ordered MgSn₀.₅Si₀.₅N₂ (No. 121), under uniaxial strain of -0.5% in the [001] direction
functional: hybrid DFT (HSE06)
mean transverse strain ε_trans: 0.157 %

NiRuF₆ (No. 149), under uniaxial strain of -2% in the [11̄00] direction
functional: DFT (r2SCAN)
mean transverse strain ε_trans: 0.595 %

Ta₂WB₆ (No. 166), under uniaxial strain of +1% in the [112̄0] direction
functional: DFT (r2SCAN)
mean transverse strain ε_trans: -0.284 %

ordered In₀.₄Ga₀.₆P₀.₈Sb₀.₂ (No. 160), under uniaxial strain of -3% in the [112̄0] direction
functional: DFT (r2SCAN)
mean transverse strain ε_trans: 0.778 %

RbMg₄Sb₃ (No. 123), under uniaxial strain of +0.5% in the [001] direction
functional: hybrid DFT (HSE06)
mean transverse strain ε_trans: -0.059 %

15R-silicon carbide, under uniaxial strain of -1.6% in the [11̄00] direction
functional: DFT (r2SCAN)
mean transverse strain ε_trans: 0.226 %

Au₂In₄Sn (No. 107), under uniaxial strain of -1.2% in the [001] direction
functional: DFT (r2SCAN)
mean transverse strain ε_trans: 0.504 %

Sc₄PdPt₂Ga (No. 166), under uniaxial strain of +1.5% in the [0001] direction
functional: DFT (r2SCAN)
mean transverse strain ε_trans: -0.444 %

IrPtNi₂Al₄ (No. 107), under uniaxial strain of +1.5% in the [110] direction
functional: DFT (r2SCAN)
mean transverse strain ε_trans: -0.659 %

ordered Ba₀.₅Sr₀.₅TlI₃ (No. 146), under uniaxial strain of +4.5% in the [0001] direction
functional: DFT (r2SCAN)
mean transverse strain ε_trans: -1.731 %

Cd₆S₅Te (No. 146), under uniaxial strain of +1% in the [11̄00] direction
functional: hybrid DFT (HSE06)
mean transverse strain ε_trans: -0.351 %

Na₄HgP₂ (No. 166), under uniaxial strain of -1.5% in the [0001] direction
functional: DFT-PBEsol
mean transverse strain ε_trans: 0.290 %